{"formula": "Al(C2H5)(acac) on Al3Sc(111) terminated by both Al and Sc", "case": "acac: acetylacetonate", "xc": "rev-vdW-DF2", "work function change on adsorption (one adsorbate per 2.03 nm²) [eV]": -0.43, "highest harmonic wavenumber of the adsorbate [cm-1]": 3063}
{"formula": "CO adsorbed on the clean Al(111) surface", "case": "molecular adsorption, coverage 0.91 nm⁻²", "xc": "r²SCAN+rVV10", "work function change on adsorption [eV]": 0.05}
{"formula": "HfCl4 adsorbed on the clean Ti(0001) surface", "case": "molecular adsorption, coverage 0.84 nm⁻²", "xc": "r²SCAN+rVV10", "remark": "may include a change of the slab's magnetic state; the slab's magnetism is unchecked; the slab's magnetism is probably much exaggerated; at best metastable, as a reacted form is lower in r2SCAN+rVV10", "work function change on adsorption [eV]": -0.23, "magnitude of the adsorbate's Hirshfeld spin moment [μB]": 0.49}